Computed values

DFT-r2SCAN predicts that cubic vanadium cobalt boride V2Co21B6 (Fm-3m, No. 225) has an EFG Vzz (V) of 0.00 ×10²¹ V/m², an EFG Vzz (B) of 0.38 ×10²¹ V/m², an asymmetry parameter η of the B EFG tensor of 0.00, a magnitude of the B quadrupole coupling constant of 0.369 MHz and a highest NQR transition frequency for B of 0.184 MHz.
DFT-r2SCAN predicts that tetragonal HfTi2Fe3 intermetallic (P4/mmm, No. 123) has a volume of 13.6 Å³/atom.
r2SCAN+rVV10 predicts that orthorhombic manganese tin telluride MnSn3Te4 (Cmmm, No. 65) has a mean Bader atomic volume of manganese of 15.4 Å3, a mean Bader atomic volume of tin of 25.2 Å3 and a mean Bader atomic volume of tellurium of 36.9 Å3.
r2SCAN+U gives orthorhombic cobalt fluoride CoF2 (Pbcn, No. 60) an E_hull of 14 meV/atom and a mass per unit volume of 4.65 g/cm^3. In the lab, CoF2 (tetragonal, P42/mnm) shows a density of 4.46 g/cm³.